Calculations on LiTaNb$_{2}$O$_{8}$ (P$\bar{1}$) with r2SCAN yield a D$_{calc}$ of 6.059 g/cc, a nearest-neighbor distance averaged over all atoms of 1.900 Å, a unit-cell parameter a of 5.030 Å, a lattice constant b of 7.509 Å, a unit-cell parameter c of 14.85 Å and an average bond length from Nb to its 5 closest atoms of 1.960 Å.
With HSE06, we obtain for Pb4CdTe3S2 (Imm2) a D$_{calc}$ of 7.633 g/cc, a nearest-neighbor distance averaged over all atoms of 2.996 Å, a unit-cell parameter a of 4.369 Å, a lattice constant b of 6.239 Å, a unit-cell parameter c of 22.16 Å and an average bond length from Te to its 6 closest atoms of 3.184 Å.
With r2SCAN, we obtain for ZrTi$_{5}$N (Cm) a D$_{calc}$ of 5.006 g/cc, a nearest-neighbor distance averaged over all atoms of 2.104 Å, a unit-cell parameter a of 5.339 Å, a lattice constant b of 8.875 Å, a unit-cell parameter c of 4.825 Å and a conventional unit-cell parameter β of 90.99 degrees.
With r2SCAN, we obtain for Y2Au2Hg3 (C2/m) a D$_{calc}$ of 12.23 g/cc, a nearest-neighbor distance averaged over all atoms of 2.903 Å, a unit-cell parameter a of 9.935 Å, a lattice constant b of 4.550 Å, a unit-cell parameter c of 7.389 Å and a conventional unit-cell parameter β of 107.5 degrees.
Calculations on InGa$_{2}$S$_{4}$ (Pm) with rev-vdW-DF2 yield a D$_{calc}$ of 4.429 g/cc, a nearest-neighbor distance averaged over all atoms of 2.417 Å, a unit-cell parameter a of 6.484 Å, a lattice constant b of 3.641 Å, a unit-cell parameter c of 12.28 Å and a conventional unit-cell parameter β of 98.46 degrees.
Calculations on Ti$_{2}$ZrMoSe$_{7}$Te (Pm) with r2SCAN+rVV10 yield a D$_{calc}$ of 5.726 g/cc, a nearest-neighbor distance averaged over all atoms of 2.565 Å, a unit-cell parameter a of 6.239 Å, a lattice constant b of 3.569 Å, a unit-cell parameter c of 12.55 Å and a conventional unit-cell parameter β of 90.12 degrees.
Calculations on La$_{4}$Zr$_{3}$TiSi$_{4}$ (I$\bar{4}$2m) with r2SCAN yield a D$_{calc}$ of 5.578 g/cc, a nearest-neighbor distance averaged over all atoms of 2.910 Å, a unit-cell parameter a of 6.062 Å, a unit-cell parameter c of 16.03 Å, an average bond length from Zr to its 8 closest atoms of 2.925 Å and an average bond length from Ti to its 8 closest atoms of 2.897 Å.
Calculations on Ba$_{2}$Ca$_{2}$Sn$_{2}$AsP$_{3}$ (Cm) with HSE06 yield a D$_{calc}$ of 4.358 g/cc, a nearest-neighbor distance averaged over all atoms of 2.818 Å, a unit-cell parameter a of 17.56 Å, a lattice constant b of 4.032 Å, a unit-cell parameter c of 8.179 Å and a conventional unit-cell parameter β of 90.03 degrees.
With r2SCAN, we obtain for La$_{2}$Ir$_{3}$Hg (R$\bar{3}$m) a D$_{calc}$ of 14.47 g/cc, a nearest-neighbor distance averaged over all atoms of 2.899 Å, a unit-cell parameter a of 5.633 Å, a unit-cell parameter c of 13.22 Å and an average bond length from Ir to its 12 closest atoms of 3.016 Å.
With r2SCAN, we obtain for ZrTi$_{5}$Ge$_{3}$ (Amm2) a D$_{calc}$ of 5.923 g/cc, a nearest-neighbor distance averaged over all atoms of 2.626 Å, a unit-cell parameter a of 3.559 Å, a lattice constant b of 12.16 Å, a unit-cell parameter c of 7.107 Å and an average bond length from Zr to its 11 closest atoms of 2.931 Å.
Calculations on Al$_{2}$S$_{2}$Te (I4$_{1}$md) with r2SCAN yield a D$_{calc}$ of 3.178 g/cc, a nearest-neighbor distance averaged over all atoms of 2.336 Å, a unit-cell parameter a of 7.104 Å, a unit-cell parameter c of 10.17 Å and an average bond length from S to its 3 closest atoms of 2.300 Å.
With HSE06, we obtain for GaSiO$_{3}$ (P$\bar{3}$1m) a D$_{calc}$ of 4.206 g/cc, a nearest-neighbor distance averaged over all atoms of 1.724 Å, a unit-cell parameter a of 4.851 Å, a unit-cell parameter c of 5.651 Å and an average bond length from Si to its 3 closest atoms of 1.661 Å.
With HSE06, we obtain for Rb$_{2}$CuAuBr$_{6}$ (I4/mmm) a D$_{calc}$ of 4.529 g/cc, a nearest-neighbor distance averaged over all atoms of 2.692 Å, a unit-cell parameter a of 7.666 Å, a unit-cell parameter c of 11.37 Å and a mean nearest-neighbor distance d$_{NN}$(Br) of 2.404 Å.
Calculations on BaSr2Ag12 (Fmmm) with PBEsol yield a D$_{calc}$ of 7.805 g/cc, a nearest-neighbor distance averaged over all atoms of 2.829 Å, a unit-cell parameter a of 6.186 Å, a lattice constant b of 11.96 Å, a unit-cell parameter c of 18.49 Å and an average bond length from Sr to its 16 closest atoms of 3.523 Å.
Calculations on YAgPb$_{2}$S$_{4}$ (P2/m) with r2SCAN yield a D$_{calc}$ of 6.410 g/cc, a nearest-neighbor distance averaged over all atoms of 2.822 Å, a unit-cell parameter a of 6.964 Å, a lattice constant b of 4.065 Å, a unit-cell parameter c of 7.165 Å and a conventional unit-cell parameter β of 109.2 degrees.
With HSE06+D3, we obtain for Ag$_{2}$Se$_{3}$STa$_{2}$O$_{14}$ (Pm) a D$_{calc}$ of 5.651 g/cc, a nearest-neighbor distance averaged over all atoms of 1.769 Å, a unit-cell parameter a of 6.720 Å, a lattice constant b of 7.240 Å, a unit-cell parameter c of 6.792 Å and a conventional unit-cell parameter β of 107.8 degrees.
Calculations on Pb$_{2}$MgGeSe$_{2}$S$_{2}$ (C2) with HSE06 yield a D$_{calc}$ of 6.300 g/cc, a nearest-neighbor distance averaged over all atoms of 2.712 Å, a unit-cell parameter a of 7.967 Å, a lattice constant b of 16.64 Å, a unit-cell parameter c of 7.054 Å and a conventional unit-cell parameter β of 124.2 degrees.
With HSE06, we obtain for Cs$_{2}$RbCr$_{3}$Se$_{6}$ (Cm) a D$_{calc}$ of 5.240 g/cc, a nearest-neighbor distance averaged over all atoms of 2.803 Å, a unit-cell parameter a of 6.712 Å, a lattice constant b of 11.62 Å, a unit-cell parameter c of 8.278 Å and a conventional unit-cell parameter β of 105.7 degrees.
Calculations on Mn$_{3}$FePt$_{4}$Ni$_{5}$ (Cm) with r2SCAN (remark: not the ground state) yield a D$_{calc}$ of 12.66 g/cc, a nearest-neighbor distance averaged over all atoms of 2.502 Å, a unit-cell parameter a of 13.48 Å, a lattice constant b of 3.735 Å, a unit-cell parameter c of 9.508 Å and a conventional unit-cell parameter β of 134.8 degrees.
Calculations on Mn$_{16}$SiGe (C2/m) with r2SCAN yield a D$_{calc}$ of 8.449 g/cc, a nearest-neighbor distance averaged over all atoms of 2.365 Å, a unit-cell parameter a of 8.203 Å, a lattice constant b of 7.422 Å, a unit-cell parameter c of 6.992 Å and a conventional unit-cell parameter β of 115.2 degrees.
Calculations on Mg$_{2}$Ge$_{2}$SbAs$_{3}$ (C2) with HSE06 yield a D$_{calc}$ of 4.290 g/cc, a nearest-neighbor distance averaged over all atoms of 2.504 Å, a unit-cell parameter a of 12.79 Å, a lattice constant b of 6.036 Å, a unit-cell parameter c of 6.107 Å and a conventional unit-cell parameter β of 117.5 degrees.
Calculations on PbSi$_{2}$Ge$_{3}$ (C222$_{1}$) with r2SCAN yield a D$_{calc}$ of 5.518 g/cc, a nearest-neighbor distance averaged over all atoms of 2.455 Å, a unit-cell parameter a of 5.805 Å, a lattice constant b of 17.28 Å, a unit-cell parameter c of 5.776 Å and an average bond length from Pb to its 4 closest atoms of 2.676 Å.
Calculations on Pb$_{4}$AtI$_{7}$ (Cm) with r2SCAN+rVV10 yield a D$_{calc}$ of 6.245 g/cc, a nearest-neighbor distance averaged over all atoms of 3.242 Å, a unit-cell parameter a of 29.47 Å, a lattice constant b of 4.567 Å, a unit-cell parameter c of 7.904 Å and a conventional unit-cell parameter β of 105.5 degrees.
With HSE06, we obtain for YGaO$_{3}$ (R$\bar{3}$c) a D$_{calc}$ of 6.276 g/cc, a nearest-neighbor distance averaged over all atoms of 2.012 Å, a unit-cell parameter a of 5.419 Å, a unit-cell parameter c of 12.90 Å and an average bond length from Y to its 3 closest atoms of 2.206 Å.
With r2SCAN, we obtain for Sn$_{3}$Si$_{5}$C$_{4}$Ge$_{4}$ (Cm) a D$_{calc}$ of 4.999 g/cc, a nearest-neighbor distance averaged over all atoms of 2.093 Å, a unit-cell parameter a of 11.83 Å, a lattice constant b of 7.345 Å, a unit-cell parameter c of 8.668 Å and a conventional unit-cell parameter β of 132.6 degrees.
With r2SCAN, we obtain for NbZrTi$_{2}$As$_{2}$ (Cmcm) a D$_{calc}$ of 7.008 g/cc, a nearest-neighbor distance averaged over all atoms of 2.688 Å, a unit-cell parameter a of 5.308 Å, a lattice constant b of 14.44 Å, a unit-cell parameter c of 5.314 Å and an average bond length from Nb to its 5 closest atoms of 2.736 Å.
Calculations on V2SeS (Pmc21) with r2SCAN yield a D$_{calc}$ of 5.939 g/cc, a nearest-neighbor distance averaged over all atoms of 2.367 Å, a unit-cell parameter a of 3.300 Å, a lattice constant b of 5.870 Å, a unit-cell parameter c of 6.147 Å and an average bond length from S to its 6 closest atoms of 2.511 Å.
With PBEsol, we obtain for Co8FeRu5Ni2 (I-42m) a D$_{calc}$ of 10.66 g/cc, a nearest-neighbor distance averaged over all atoms of 2.486 Å, a unit-cell parameter a of 5.014 Å, a unit-cell parameter c of 14.26 Å, an average bond length from Fe to its 12 closest atoms of 2.502 Å and an average bond length from Ru to its 12 closest atoms of 2.515 Å.
With r2SCAN, we obtain for Mg$_{3}$CdB$_{8}$ (P6/mmm) a D$_{calc}$ of 3.790 g/cc, a nearest-neighbor distance averaged over all atoms of 2.024 Å, a unit-cell parameter a of 6.182 Å, a unit-cell parameter c of 3.598 Å, an average bond length from Mg to its 12 closest atoms of 2.531 Å and an average bond length from Cd to its 12 closest atoms of 2.545 Å.
With PBEsol, we obtain for MnFe$_{3}$PdNi$_{5}$ (Pmm2) a D$_{calc}$ of 9.181 g/cc, a nearest-neighbor distance averaged over all atoms of 2.467 Å, a unit-cell parameter a of 2.529 Å, a lattice constant b of 3.493 Å, a unit-cell parameter c of 12.74 Å and an average bond length from Fe to its 12 closest atoms of 2.498 Å.
Calculations on CdIn7Sn (Fmm2) with PBEsol yield a D$_{calc}$ of 7.654 g/cc, a nearest-neighbor distance averaged over all atoms of 3.159 Å, a unit-cell parameter a of 4.425 Å, a lattice constant b of 13.63 Å, a unit-cell parameter c of 14.88 Å and an average bond length from In to its 12 closest atoms of 3.290 Å.
With r2SCAN, we obtain for Y$_{4}$SbP$_{2}$Bi (P4/mmm) a D$_{calc}$ of 5.765 g/cc, a nearest-neighbor distance averaged over all atoms of 2.997 Å, a unit-cell parameter a of 5.993 Å, a unit-cell parameter c of 6.001 Å, an average bond length from Sb to its 6 closest atoms of 2.998 Å and an average bond length from P to its 6 closest atoms of 2.998 Å.